r²SCAN+rVV10 run on shorted MFM stack of IrAl(110)/o-HfO2(001) (Pca21)/IrAl(110), ferroelectric thickness 8 cation layers, mismatch strain applied to CsCl-type IrAl, abrupt junctions, one domain, P referred to centrosymmetric cubic fluorite, layer 1 next to the electrode that P points away from (remark: not checked against measurements) finished: LDOS at EF (cation plane 7) = 0.0036 per eV per cation, LDOS at EF (cation plane 8) = 0.053 per eV per cation
r2SCAN meta-GGA run on Ru2Al3 (space group #139), off-center C on the Al site, Al 4e site (remark: not checked against measurements) finished: ΔEf relative to the most stable C site (Ru-rich limit set by E_f = 0 for a native defect) = 0.00 eV, ΔEf relative to the most stable C site (Al-rich limit set by E_f = 0 for a native defect) = 0.82 eV, relative formation energy of C (most stable site = 0) at chemical potentials midway between the two limits = 0.11 eV
CCSD(T)//ωB97M-V run on gas-phase reaction PH2Br → PH + HBr (remark: not checked against measurements; the products need a change of spin) finished: one-step activation enthalpy at 298 K = 288.6 kJ/mol
rev-vdW-DF2 run on Ge(100)-(2×1), with one OH and one H on each dimer, and every OH on the same side of the row, band of the antisymmetric Hf-Cl stretch of Cl bonded to Hf (one mode per cell) at the reacting site after the step O-H* + HfCl4 → O-HfCl3* + HCl, 1.3 nm² cell (remark: the product may have lower forms) finished: average length of the stretching bonds = 2.415 Å
optB88-vdW//rev-vdW-DF2 run on SiF2CH3 on CsCl-structured RuSi(110), mixed Ru/Si termination (remark: the same calculation in rev-vdW-DF2 missed its lab check) finished: ΔEf [CH4(g)/SiH4(g)/HF(g)/H2(g) reference] = -3.46 eV
HSE06 hybrid DFT run on Be on B's site in free-standing monolayer h-BN (remark: the conduction band edge is a weakly bound state; such values missed their lab check) finished: (0/−) defect level below the bottom of the conduction band = 4.39 eV
DFT (PBEsol) run on fully H-covered Si(110) surface (one terminal H per first-layer Si), band of the umbrella of CH3 bonded to Si (3 modes per cell) at the reacting site after the step Si-H* + SiMe3(NMe2) → Si-SiMe3* + HNMe2, 1.3 nm² per periodic cell (remark: not checked against measurements; the product may have lower forms) finished: infrared band strength per cell for out-of-plane polarisation = 5.3 km/mol
r²SCAN+rVV10//rev-vdW-DF2 run on elementary step CH2CH(ad) → CH2(ad) + CH(ad) on TiSi(210) terminated by Si atoms (axis order b < c < a) (remark: not checked against measurements) finished: energy of reaction with all species adsorbed separately = 0.08 eV
r2SCAN meta-GGA run on Ge dangling bond (backed by two Si and one Ge) with added H near the interface of SiO2 on relaxed Si0.25Ge0.75(001), located in Si0.25Ge0.75, interface 1 at a distance of 1.4 Å (remark: one site in one model; this method missed its lab check) finished: Ge-H bond length, charge state 0 = 1.526 Å, harmonic wavenumber of the Ge-H stretching vibration for charge state 0 = 2142 1/cm, anharmonic Ge-H stretch wavenumber, charge state 0 = 2081 1/cm, harmonic ν̃(Ge–D) for defect charge 0 = 1525 1/cm, anharmonic Ge-D stretching frequency, charge state 0 = 1494 1/cm
r²SCAN with HSE06 band edges run on alpha-Ga2O3, C_i, chemical potentials referenced to the elemental phases (remark: a lower state may be missing; an unsure finite-size correction; not checked against measurements) finished: ΔHf (EF = E_VBM + Eg/2) = 1.74 eV, lowest-formation-energy charge state at midgap = 4 e
r²SCAN+rVV10 run on Br2 adsorbed on hydroxylated anatase TiO2(001), with 4.7 terminal OH per nm², coverage 0.78 per nm², intact (remark: the real surface's reconstruction is left out) finished: deformation energy of the surface = 0.08 eV, adsorbate deformation energy = 0.02 eV, interaction energy of adsorbate and substrate frozen in their adsorbed geometries = -0.54 eV, nonlocal dispersion contribution to the adsorption energy = -0.18 eV, ΔZPE_ads = 0.01 eV, harmonic wavenumber of the highest-frequency adsorbate mode = 281 1/cm
LAK on r²SCAN geometries run on melt-quenched amorphous InGaZnO4 (quench rate 270 K/ps), O atom (bonded to 3 In and 1 Ga at 1.87 to 2.53 Å), defect-free, melt-quenched sample 2 (remark: such values missed their lab check; a learned potential made the glass) finished: ¹⁷O quadrupolar coupling constant C_Q = 2.86 MHz
r²SCAN+rVV10 with PBEsol's Born charges and ε∞ run on SrTiO3 (perovskite, 8 f.u. cell, 2 Sn in place of Ti), one quasi-random cell, stress-free, space group Cmc21, pseudocubic axes a ≤ b ≤ c, single domain at 0 K and fixed strain (remark: this method missed its lab check; a very soft mode makes the permittivity uncertain along one axis; functionals disagree over twofold along one direction; the cell is polar, so this may be a frozen ferroelectric's response; its symmetry isn't settled; omits the quantum motion that keeps real SrTiO3 non-polar) finished: average static dielectric constant = 1610, static k-value in the a direction = 65.5, static permittivity in the b direction = 2390, c-axis static κ = 2390
r²SCAN+rVV10 run on a free-standing (001) film of 6 cation layers cut from polar orthorhombic (Pca21) Hf0.5Zr0.5O2, polar axis c, Hf and Zr in alternate planes, in-plane lattice relaxed, with areas as cut, with 1 × (OH⁻ added on the positive face and H⁺ added on the negative face) per 26 Å² cell (remark: not checked against measurements) finished: lower principal in-plane strain from the bulk's lattice (positive if tensile) = -1.71 %, higher principal in-plane strain from the bulk's lattice (positive if tensile) = 1.22 %, energy gained by relaxing the in-plane lattice = 11.9 meV per cation
PBE0-D3(BJ)//ωB97X-D3(BJ) run on gas-phase dissociative ionization e⁻ + MoO(acac) → MoO⁺ + acac + 2 e⁻, acac: acetylacetonato (remark: not checked against measurements; a ground state's spin is unsure) finished: thermochemical threshold at 0 K = 12.62 eV
ωB97M-V without VV10//ωB97X-D3(BJ) run on gaseous ZrCpCl3, name: trichloro(cyclopentadienyl)zirconium (remark: not checked against measurements) finished: isotropic static electronic polarizability = 19.5 Å³